First-principles data

Q: What does r²SCAN+rVV10 give for a top Y atom (originally bonded to 8 F) carrying 2 H (the surface has 2 F fewer) on (010) facet of YF3 (in-plane supercell area: 1.66 nm2)?
A: The q_Bader(Y) is 2.33 e, the Σq_Bader over the ligands is -1.31 e, the outward relaxation of the Y atom is -0.07 Å, the shortest bond distance from the Y atom to the surface is 2.21 Å and the Nb(Y–surface), remaining is 6.

Task: estimate the r2SCAN result for the point defect Y_Ga in cubic gallium monoarsenide.
Answer: net atomic charge of Y from Bader analysis, defect charge state 0 1.78 e

Task: estimate the r2SCAN result for the point defect Y_Mg in cubic MgO (magnesium monoxide) (space group Fm-3m).
Answer: net atomic charge of Y from Bader analysis, defect charge state +1 2.12 e

Q: What does r²SCAN+rVV10 give for a top Y atom (originally bonded to 3 O and 3 F) carrying 1 acac (the surface has 1 F fewer) on bixbyite-structure Y2O3(111) fluorinated to 3.1 F per nm² (in-plane supercell area: 1.94 nm2) (remark: a state may be metastable)?
A: The q_Bader(Y) is 2.23 e, the Σq_Bader over the ligands is -0.82 e, the outward relaxation of the Y atom is 0.00 Å, the shortest bond distance from the Y atom to the surface is 2.16 Å and the Nb(Y–surface), remaining is 5.

Q: What does r2SCAN give for the point defect Y_Zn in rhombohedral ZnInGaO4 (IGZO) (space group R3m)?
A: The net atomic charge of Y from Bader analysis, defect charge state +1 is 2.19 e.

Task: estimate the r2SCAN result for Y on Si's site in β-Si3N4 (space group P63/m).
Answer: net atomic charge of Y from Bader analysis, defect charge state 0 2.07 e and net atomic charge of Y from Bader analysis, defect charge state -1 2.02 e

Task: estimate the r²SCAN+rVV10 result for the point defect Y_W in tungstenite (tungsten(IV) sulfide) (space group P63/mmc).
Answer: net atomic charge of Y from Bader analysis, defect charge state -2 1.70 e and net atomic charge of Y from Bader analysis, defect charge state -3 1.67 e

Q: What does r²SCAN+rVV10 give for Y on Zn's site in ZnTe (space group F-43m)?
A: The net atomic charge of Y from Bader analysis, defect charge state +1 is 1.82 e and the net atomic charge of Y from Bader analysis, defect charge state -1 is 1.72 e.

Q: What does r²SCAN+rVV10 give for the point defect Y_Ge in α-germanium(II) telluride (space group R3m)?
A: The net atomic charge of Y from Bader analysis, defect charge state +1 is 1.81 e.

Task: estimate the r²SCAN+rVV10 result for the point defect Y_As in monoclinic As2Se3 (diarsenic triselenide) (space group C2/m) (4i site, CN = 6 (Se), mean d = 2.68 Å).
Answer: net atomic charge of Y from Bader analysis, defect charge state 0 1.91 e

Q: What does r2SCAN give for Y on Zr's site in ZrO2 (space group P42/nmc)?
A: The net atomic charge of Y from Bader analysis, defect charge state -1 is 2.25 e.

Q: What does r²SCAN+rVV10 give for the point defect Y_Ge in α-germanium(II) selenide (space group Pnma)?
A: The net atomic charge of Y from Bader analysis, defect charge state +1 is 1.92 e.

Q: What does r2SCAN give for the point defect Y_Zr in antiferroelectric lead(II) zirconate (remark: this charge state isn't settled)?
A: The net atomic charge of Y from Bader analysis, defect charge state +1 is 2.24 e and the net atomic charge of Y from Bader analysis, defect charge state -1 is 2.23 e.

Task: estimate the r2SCAN result for the point defect Y_Ti in tetragonal barium metatitanate (remark: the perfect host is probably unstable at 0 K).
Answer: net atomic charge of Y from Bader analysis, defect charge state -1 2.17 e